Calculated properties

Formula; Case; Method; Remark; a_iso(¹¹⁵In) [MHz]; ¹¹⁵In hyperfine coupling tensor principal component (smallest in magnitude) [MHz]; ¹¹⁵In hyperfine coupling tensor principal component (intermediate in magnitude) [MHz]; Principal hyperfine parameter A_ii of ¹¹⁵In (largest in magnitude) [MHz]
melt-quenched amorphous InGaZnO4 (quench rate 3 K/ps); "In atom (neighbours O at 2.01, 2.03, 2.17 and 2.54 Å; H at 1.82 Å; nearest metal Ga at 2.97 Å; 1.62 Å from the defect) at an O vacancy holding one H (charge 0; as H on metal; the missing O was bonded to 2 In, 1 Ga and 1 Zn; nearest metals In at 1.6 Å, Ga at 2.3 Å, Zn at 2.3 Å, In at 2.4 Å and Ga at 3.4 Å)"; HSE06 on r2SCAN geometries; "not checked against measurements; a learned potential made the glass; it may ionize in a larger cell; this method's Ga and In couplings were 30 to 70% too small in two measured radicals; the isotropic part lacks core polarization; this form is never the stable one in HSE06"; -60.9; -45.6; -67.7; -69.3
non-crystalline In–Ga–Zn oxide with [In]:[Ga]:[Zn] = 1:1:4; "In atom (neighbours O at 2.07, 2.12, 2.13, 2.16 and 2.29 Å; nearest metal Zn at 3.11 Å; 5.38 Å from the defect) at an O vacancy holding one H (charge 0; as H on metal; the missing O was bonded to 2 Ga and 2 Zn; nearest metals Zn at 1.4 Å, Ga at 1.9 Å, Ga at 2.3 Å, Zn at 2.6 Å and Zn at 3.0 Å)"; HSE06 on r2SCAN geometries; "not checked against measurements; a learned potential made the glass; this method's Ga and In couplings were 30 to 70% too small in two measured radicals; the isotropic part lacks core polarization; this form is never the stable one in HSE06"; -35.4; -34.1; -34.3; -37.8